First-principles data

crystal & space group & case & functional & result \\
\hline
ScGaSb2 & P2/m & - & r²SCAN+rVV10 & atomic volume 26.0 Å^3/atom \\
tetragonal zinc orthosilicate & I$\bar{4}$2d, #122 & (101) facet & DFT (PBEsol) & surface formation energy 1.04 J/m2 \\
BiIn3Te6 & R-3m & - & r²SCAN+rVV10 & atomic volume 31.8 Å^3/atom \\
monoclinic BMnMoO$_4$ & P2$_1$, #4 & - & HSE06 hybrid DFT & magnetization M 0.00 Bohr magnetons per atom \\
orthorhombic O$_7$RuY$_3$ & C222$_1$, #20 & - & PBEsol+DMFT at 600 K, paramagnetic & maximum DMFT instantaneous local moment √⟨m_z²⟩ 2.70 μ_B; largest PM-state long-lived site magnetic moment along one axis calculated with DMFT 2.40 μ_B; PM-phase electronic gap within DMFT 0.5 eV \\
Cu2ZnMn(AsO4)2 & C2/m & - & HSE06 hybrid DFT & calculated band-gap energy 1.64 eV \\
Fe4Ru2O11 & Cc & - & r²SCAN+U & atomic volume 10.3 Å^3/atom \\
cubic Co$_8$Ir$_8$Sc$_6$Si$_7$ & Fm$\bar{3}$m, #225 & compare: mixture & DFT (PBEsol) & V$_{PBEsol}$ 13.58 Å^3/atom; PBEsol formation enthalpy ΔH$_f$ at 0 K -0.800 eV/atom; maximum local magnetic moment (PBEsol) 0.52 μ_B \\